Computed values

Crystal & Space group & Theory & Result & measured \\
\hline
orthorhombic C₁₆H₁₆O₇ & Fdd2 & r2SCAN+rVV10 shifted to the HSE06 gap & refractive index at 589 nm (along a) 1.69; refractive index at 589 nm (along b) 1.65; refractive index at 589 nm (along c) 1.60 & - \\
hexagonal SrAs₂O₆ & P6₃/mcm & r2SCAN shifted to the HSE06 gap & refractive index at 589 nm (across c) 1.82; refractive index at 589 nm (along c) 1.78 & - \\
monoclinic SnAgYTe₃ & P2₁/m & r2SCAN+rVV10 shifted to the HSE06 gap & refractive index at 589 nm (perpendicular to the bc plane) 4.58; refractive index at 589 nm (along c) 5.54; refractive index at 589 nm (along b) 5.68 & - \\
monoclinic NpNaRb₂S₄ & P2/m & r2SCAN+rVV10 shifted to the HSE06 gap & refractive index at 589 nm (at 51° from c) 2.28; refractive index at 589 nm (at 33° from a) 2.89; refractive index at 589 nm (along b) 4.83 & - \\
monoclinic PuHo₂Cs₂S₆ & C2/m & r2SCAN+rVV10 shifted to the HSE06 gap & refractive index at 589 nm (nearly perpendicular to the ab plane) 2.10; refractive index at 589 nm (at 32° from a) 2.32; refractive index at 589 nm (at 33° from b) 2.38 & - \\
trigonal UFr₂Cl₆ & P3̄m1 & r2SCAN+U shifted to the HSE06 gap & refractive index at 589 nm (across c) 1.75; refractive index at 589 nm (along c) 1.73 & - \\
orthorhombic CuLa₃O₆ & Cmc2₁ & r2SCAN shifted to the HSE06 gap & refractive index at 589 nm (along a) 2.23; refractive index at 589 nm (along b) 2.23; refractive index at 589 nm (along c) 2.42 & - \\
4H-PbI₂ & - & r2SCAN shifted to the HSE06 gap+SOC & refractive index at 589 nm (across c) 3.07; refractive index at 589 nm (along c) 2.81 & PbI2 (P-3m1): refractive index = 2.8 (at 589 nm, in the basal plane), refractive index = 2.13 (at 589 nm, along c) \\
triclinic Cu₆OF₁₁ & P1 & r2SCAN shifted to the HSE06 gap & refractive index at 589 nm (at 35° from c) 2.32; refractive index at 589 nm (at 57° from c) 2.51; refractive index at 589 nm (at 29° from a) 2.73 & - \\
monoclinic PuCoPb₂O₆ & C2/m & r2SCAN+U shifted to the HSE06 gap & refractive index at 589 nm (at 9° from a) 2.83; refractive index at 589 nm (along b) 2.91; refractive index at 589 nm (nearly perpendicular to the ab plane) 2.97 & - \\
tetragonal SnBaTe₂ & P4/mmm & r2SCAN+rVV10 shifted to the HSE06 gap & refractive index at 589 nm (across c) 4.12; refractive index at 589 nm (along c) 3.59 & - \\
monoclinic K₂Rb₃IO₆ & C2/m & r2SCAN shifted to the HSE06 gap & refractive index at 589 nm (at 4° from a) 1.71; refractive index at 589 nm (along b) 1.72; refractive index at 589 nm (nearly perpendicular to the ab plane) 1.73 & - \\
triclinic C₆H₂₄N₄O₈ & P1̄ & r2SCAN+rVV10 shifted to the HSE06 gap & refractive index at 589 nm (at 30° from a) 1.54; refractive index at 589 nm (at 20° from c) 1.56; refractive index at 589 nm (at 13° from b) 1.58 & - \\
monoclinic C₁₂H₁₁N₅O & P2₁ & r2SCAN+rVV10 shifted to the HSE06 gap & refractive index at 589 nm (at 32° from c) 1.53; refractive index at 589 nm (at 33° from a) 2.09; refractive index at 589 nm (along b) 2.09 & - \\
CaV2O5 & Pmmn & r2SCAN+U shifted to the HSE06 gap & refractive index at 589 nm (along a) 1.96; refractive index at 589 nm (along b) 2.03; refractive index at 589 nm (along c) 2.13 & - \\
La3NbO7 & Pnma & r2SCAN shifted to the HSE06 gap & refractive index at 589 nm (along a) 2.10; refractive index at 589 nm (along b) 2.16; refractive index at 589 nm (along c) 2.12 & - \\
triclinic ZrAg₂Se₃ & P1 & r2SCAN shifted to the HSE06 gap & refractive index at 589 nm (at 49° from a) 4.09; refractive index at 589 nm (at 44° from c) 4.19; refractive index at 589 nm (at 13° from b) 4.51 & - \\
Na2Ba6Mn2Ru2O17 & P63/mmc & r2SCAN+U shifted to the HSE06 gap & refractive index at 589 nm (across c) 2.14; refractive index at 589 nm (along c) 2.27 & - \\
orthorhombic In₄SrSe₇ & Pmn2₁ & r2SCAN+rVV10 shifted to the HSE06 gap & refractive index at 589 nm (along a) 2.88; refractive index at 589 nm (along b) 2.81; refractive index at 589 nm (along c) 2.68 & - \\
monoclinic TcYbSi₂O₇ & C2 & r2SCAN shifted to the HSE06 gap & refractive index at 589 nm (along b) 1.01; refractive index at 589 nm (nearly perpendicular to the ab plane) 1.94; refractive index at 589 nm (at 7° from a) 1.99 & - \\
K2PbHgI4 & C2/m & r2SCAN+rVV10 shifted to the HSE06 gap & refractive index at 589 nm (at 13° from a) 2.25; refractive index at 589 nm (along b) 2.29; refractive index at 589 nm (at 32° from c) 2.31 & - \\
C9H12N2O3S & P-1 & r2SCAN+rVV10 shifted to the HSE06 gap & refractive index at 589 nm (at 43° from b) 1.56; refractive index at 589 nm (at 36° from a) 1.78; refractive index at 589 nm (nearly perpendicular to the ab plane) 2.03 & - \\
tetragonal Al₂GeSe & I4̄2d & r2SCAN shifted to the HSE06 gap & refractive index at 589 nm (across c) 3.42; refractive index at 589 nm (along c) 3.52 & - \\
triclinic C₁₄H₁₄F₆N₂O₆S₂ & P1̄ & r2SCAN+rVV10 shifted to the HSE06 gap & refractive index at 589 nm (at 17° from b) 1.51; refractive index at 589 nm (at 38° from c) 1.74; refractive index at 589 nm (at 51° from a) 1.79 & - \\
tetragonal SnFr₂Cl₄ & I4/mmm & r2SCAN+rVV10 shifted to the HSE06 gap & refractive index at 589 nm (across c) 2.69; refractive index at 589 nm (along c) 1.90 & - \\
Rb4Cu2BiAs & Amm2 & r2SCAN+rVV10 shifted to the HSE06 gap & refractive index at 589 nm (along a) 3.50; refractive index at 589 nm (along b) 2.89; refractive index at 589 nm (along c) 3.40 & - \\
monoclinic CaMo₂O₁₀P₂ & C2/c & r2SCAN+U shifted to the HSE06 gap & refractive index at 589 nm (at 3° from a) 1.87; refractive index at 589 nm (along b) 1.49; refractive index at 589 nm (nearly perpendicular to the ab plane) 1.92 & - \\
orthorhombic HfSc₂S₅ & Cmcm & r2SCAN shifted to the HSE06 gap & refractive index at 589 nm (along a) 2.70; refractive index at 589 nm (along b) 2.77; refractive index at 589 nm (along c) 2.92 & - \\
monoclinic MoTaCa₂O₆ & P2₁/m & r2SCAN+U shifted to the HSE06 gap & refractive index at 589 nm (along b) 2.30; refractive index at 589 nm (at 18° from a) 2.44; refractive index at 589 nm (at 18° from c) 2.47 & - \\
Sr2MnPaO6 & I4/mmm & r2SCAN+U shifted to the HSE06 gap & refractive index at 589 nm (across c) 2.10; refractive index at 589 nm (along c) 2.00 & - \\
monoclinic Mn₅LaSr₄O₁₃ & Pm & r2SCAN+U shifted to the HSE06 gap & refractive index at 589 nm (along b) 2.27; refractive index at 589 nm (at 26° from c) 2.33; refractive index at 589 nm (at 25° from a) 2.41 & - \\
monoclinic PmLaRb₂Se₄ & P2/m & r2SCAN+rVV10 shifted to the HSE06 gap & refractive index at 589 nm (perpendicular to the ab plane) 2.30; refractive index at 589 nm (along b) 2.46; refractive index at 589 nm (along a) 2.46 & - \\